Simulation summary

Calculations on Ti6PdSn in P3 with BEEF-vdW (remark: doubtful: it includes the strain energy of another functional's geometry) yield an energy per atom referenced to the Pm-3 atomic arrangement of -21.19 meV per atom.